We ran PBE on PbGe2 in P-6m2 and found that its DOS within ~0.4 eV of EF is 0.246 states/eV per atom.
We ran LDA on bismuth incorporated on the silicon sublattice (next to 2 C) in Si4CGe3 in Amm2 (substituted fraction x = 1/16) and found that its DOS within ~0.4 eV of EF is 0.147 states/eV per atom.
When a two-dimensional (2D) nanosheet of lanthanum tritelluride (LaTe3) is calculated with PBEsol, the DOS within ~0.4 eV of EF is 0.723 states/eV per atom.
When platinum incorporated on the ruthenium sublattice (site 2 of 4) in Ta2NbRu9 in Cmmm (5.56% Pt doping) is calculated with TPSS, the DOS within ~0.4 eV of EF is 1.043 states/eV per atom.
We ran PBEsol on a neutral nickel-site vacancy in PtNi2 in Immm (27-atom simulation cell) and found that its DOS within ~0.4 eV of EF is 1.442 states/eV per atom, its spin polarisation near the Fermi level is -51.38 % and its maximum spin magnetic moment on a single atom is 0.799 μB.
When Ni substituting for Fe in ScTaFe2 in Fm-3m (1 in 16) is calculated with PBE (remark: doubtful: the average over energy may be far from the value at the Fermi level itself, and can even change the other way), the DOS within ~0.4 eV of EF is 0.506 states/eV per atom.
We ran r2SCAN+rVV10 on a neutral calcium-site vacancy in Na4CaCS in P-6m2 (28-atom simulation cell) (remark: doubtful) and found that its DOS within ~0.4 eV of EF is 0.301 states/eV per atom.
When SnGe in Fmmm (under +3% of biaxial strain in the (001) plane) is calculated with r2SCAN, the DOS within ~0.4 eV of EF is 0.420 states/eV per atom.
We ran PBE on β1-Cu3Al in Fm-3m and found that its DOS within ~0.4 eV of EF is 0.298 states/eV per atom.
We ran PBEsol on a neutral hafnium-site vacancy (site 2 of 2) in Hf2ZrTa3N6 in P3m1 (48-atom simulation cell) and found that its DOS within ~0.4 eV of EF is 0.252 states/eV per atom.
When Zn substituting for Sn in D019 Fe3Sn in P63/mmc (25% Zn) is calculated with PBE, the DOS within ~0.4 eV of EF is 0.696 states/eV per atom, the spin polarisation near the Fermi level is -30.06 %, the net spin magnetic moment per cell is 27.83 μB and the maximum spin magnetic moment on a single atom is 2.412 μB.
When a neutral zirconium-site vacancy (site 1 of 2) in Zr3TiN2 in Amm2 (24-atom simulation cell) is calculated with RPBE, the DOS within ~0.4 eV of EF is 0.636 states/eV per atom.